First-principles data

Within vdW-DF-cx, a sheet of FeWO4Cl (space group P4/nmm) (1 layer) (remark: not the ground state) is found to have a computed bandgap energy of 0.85 eV.

Within PET-OMat-S (machine-learned potential), an Al-for-Mg substitution (Al_Mg) (site 1 of 3) in Mg3CdZn2S6 (magnesium cadmium zinc sulfide) (space group Cm) (1 in 9) is found to have a ΔE_sub of 1.09 eV.

A Pt-for-Ga substitution (Pt_Ga) (3-fold site) in FeGa3 (iron trigallide) (space group P4_2/mnm) (8.33% Pt) was studied in SCAN (remark: doubtful: the moment doesn't fit the electron count, so bands are partly filled on this k-mesh), where its total spin magnetic moment of the cell equals 4.258 Bohr magnetons and its maximum atom-resolved spin moment equals 1.390 Bohr magnetons.

A Ge-for-As substitution (Ge_As) in BaPt2As2 (barium platinum arsenide) (space group I4/mmm) (1 in 10) was studied in GGA-PBEsol, where its ΔE_sub equals 0.10 eV.